When Ga₂Zn₂Au₂Sc (No. 166) is calculated with r²SCAN, the intraband plasma frequency is 4.94 eV, the RMS Fermi velocity is 7.78 ×10⁵ m/s, the λ × ρ0 is 16.2 ×10⁻¹⁶ Ω m², the lowest Drude plasma frequency is 4.73 eV, the Drude plasma energy (maximum over directions) is 5.04 eV and the ρ0λ along the best axis is 16.0 ×10⁻¹⁶ Ω m².

When Zn₂Pt₂Ti (No. 12) is calculated with r²SCAN, the intraband plasma frequency is 3.99 eV, the RMS Fermi velocity is 4.46 ×10⁵ m/s, the λ × ρ0 is 15.1 ×10⁻¹⁶ Ω m², the lowest Drude plasma frequency is 2.86 eV, the Drude plasma energy (maximum over directions) is 4.51 eV and the ρ0λ along the best axis is 12.4 ×10⁻¹⁶ Ω m².

When Ga₈FeY₂ (No. 123) is calculated with r²SCAN, the intraband plasma frequency is 3.67 eV, the RMS Fermi velocity is 5.45 ×10⁵ m/s, the λ × ρ0 is 21.5 ×10⁻¹⁶ Ω m², the lowest Drude plasma frequency is 3.55 eV, the Drude plasma energy (maximum over directions) is 3.72 eV and the ρ0λ along the best axis is 20.7 ×10⁻¹⁶ Ω m².

When ZnCoY₆ (No. 139) is calculated with r²SCAN, the intraband plasma frequency is 1.73 eV, the RMS Fermi velocity is 1.95 ×10⁵ m/s, the λ × ρ0 is 34.4 ×10⁻¹⁶ Ω m², the lowest Drude plasma frequency is 1.27 eV, the Drude plasma energy (maximum over directions) is 1.92 eV and the ρ0λ along the best axis is 28.8 ×10⁻¹⁶ Ω m².

When Ni₂TiSr (No. 123) is calculated with r²SCAN, the intraband plasma frequency is 3.81 eV, the RMS Fermi velocity is 3.84 ×10⁵ m/s, the λ × ρ0 is 14.1 ×10⁻¹⁶ Ω m², the lowest Drude plasma frequency is 2.49 eV, the Drude plasma energy (maximum over directions) is 4.32 eV and the ρ0λ along the best axis is 11.8 ×10⁻¹⁶ Ω m².

We ran r²SCAN on ScHfSb2 (R-3m) and found that its intraband plasma frequency is 4.34 eV, its RMS Fermi velocity is 5.96 ×10⁵ m/s, its λ × ρ0 is 16.4 ×10⁻¹⁶ Ω m², its lowest Drude plasma frequency is 4.00 eV, its Drude plasma energy (maximum over directions) is 4.50 eV and its ρ0λ along the best axis is 15.2 ×10⁻¹⁶ Ω m².

When Mg₁₀LaBa (No. 47) is calculated with r²SCAN, the intraband plasma frequency is 3.41 eV, the RMS Fermi velocity is 4.66 ×10⁵ m/s, the λ × ρ0 is 21.2 ×10⁻¹⁶ Ω m², the lowest Drude plasma frequency is 2.86 eV, the Drude plasma energy (maximum over directions) is 4.21 eV and the ρ0λ along the best axis is 14.6 ×10⁻¹⁶ Ω m².

We ran r²SCAN on Al₃Pd₂Sc₂ (No. 12) and found that its intraband plasma frequency is 3.93 eV, its RMS Fermi velocity is 4.23 ×10⁵ m/s, its λ × ρ0 is 15.2 ×10⁻¹⁶ Ω m², its lowest Drude plasma frequency is 2.84 eV, its Drude plasma energy (maximum over directions) is 4.50 eV and its ρ0λ along the best axis is 12.0 ×10⁻¹⁶ Ω m².

When SnInHf₄C₂ (No. 187) is calculated with r²SCAN, the intraband plasma frequency is 4.20 eV, the RMS Fermi velocity is 6.21 ×10⁵ m/s, the λ × ρ0 is 18.0 ×10⁻¹⁶ Ω m², the lowest Drude plasma frequency is 2.88 eV, the Drude plasma energy (maximum over directions) is 4.72 eV and the ρ0λ along the best axis is 14.7 ×10⁻¹⁶ Ω m².

We ran r²SCAN on Au₅La₂Ge₃ (No. 72) and found that its intraband plasma frequency is 3.27 eV, its RMS Fermi velocity is 4.68 ×10⁵ m/s, its λ × ρ0 is 22.8 ×10⁻¹⁶ Ω m², its lowest Drude plasma frequency is 3.20 eV, its Drude plasma energy (maximum over directions) is 3.33 eV and its ρ0λ along the best axis is 22.0 ×10⁻¹⁶ Ω m².

When BaCuAgSn2 (I-4m2) is calculated with r²SCAN, the intraband plasma frequency is 5.15 eV, the RMS Fermi velocity is 8.45 ×10⁵ m/s, the λ × ρ0 is 16.1 ×10⁻¹⁶ Ω m², the lowest Drude plasma frequency is 4.77 eV, the Drude plasma energy (maximum over directions) is 5.84 eV and the ρ0λ along the best axis is 14.0 ×10⁻¹⁶ Ω m².

When AlCrNb (No. 38) is calculated with r²SCAN, the intraband plasma frequency is 1.21 eV, the RMS Fermi velocity is 1.44 ×10⁵ m/s, the λ × ρ0 is 53.1 ×10⁻¹⁶ Ω m², the lowest Drude plasma frequency is 1.11 eV, the Drude plasma energy (maximum over directions) is 1.36 eV and the ρ0λ along the best axis is 43.8 ×10⁻¹⁶ Ω m².

When Y4SbAsSe2 (P2/m) is calculated with r2SCAN+rVV10, the intraband plasma frequency is 4.24 eV, the RMS Fermi velocity is 7.07 ×10⁵ m/s, the λ × ρ0 is 20.2 ×10⁻¹⁶ Ω m², the lowest Drude plasma frequency is 4.06 eV, the Drude plasma energy (maximum over directions) is 4.48 eV and the ρ0λ along the best axis is 18.6 ×10⁻¹⁶ Ω m².

When Ga₃Ni₁₂Mo (No. 123) is calculated with r²SCAN, the intraband plasma frequency is 2.05 eV, the RMS Fermi velocity is 2.04 ×10⁵ m/s, the λ × ρ0 is 29.5 ×10⁻¹⁶ Ω m², the lowest Drude plasma frequency is 1.42 eV, the Drude plasma energy (maximum over directions) is 2.30 eV and the ρ0λ along the best axis is 23.0 ×10⁻¹⁶ Ω m².

When Ru₂FeScC (No. 123) is calculated with r²SCAN, the intraband plasma frequency is 2.80 eV, the RMS Fermi velocity is 3.10 ×10⁵ m/s, the λ × ρ0 is 22.2 ×10⁻¹⁶ Ω m², the lowest Drude plasma frequency is 2.29 eV, the Drude plasma energy (maximum over directions) is 3.61 eV and the ρ0λ along the best axis is 13.9 ×10⁻¹⁶ Ω m².

When MnMoTaTi (No. 216) is calculated with r²SCAN, the intraband plasma frequency is 4.02 eV, the RMS Fermi velocity is 3.23 ×10⁵ m/s and the λ × ρ0 is 10.8 ×10⁻¹⁶ Ω m².